Simulation summary

| Formula | Space group | System | Theory | Calculated E_g^dir [eV] |
|---|---|---|---|---|
| Cs₂PdS₂ | No. 36 | (100)-plane biaxial strain: -3.6%, cell clamped out of plane | DFT-r2SCAN | 1.579 |
| molybdenum hexafluoride (MoF₆) | No. 162 | - | DFT (LDA) | 4.292 |